Computed values

transition-state theory on r2SCAN+rVV10 run on methylated amorphous SiO₂ with 2.8 Si-CH₃/nm² and 1.4 OH/nm² (model of SiOCH), reaction [C4H10O3Si]H* + Ru(EtCp)2 → [C4H10O3Si]Ru(EtCp)* + EtCpH (Ru(EtCp)2 = bis(ethylcyclopentadienyl)ruthenium) at a full inhibitor layer of butyltrihydroxysilane (bound by Si(nBu)(OH)3 → SiC4H11O3* + H*; 2.8 per nm²), 1.45 nm² supercell, gas pressure 10 Pa (remark: not checked against measurements; one patch of a glass that a learned potential made; the slab may have a lower form; with estimated vibrations) finished: log10 of the net rate per site in s⁻¹, ignoring competing reactions (150 °C) = -20.9, log10 of the net rate per site in s⁻¹, ignoring competing reactions (250 °C) = -16.5, log10 of the net rate per site in s⁻¹, ignoring competing reactions (350 °C) = -13.8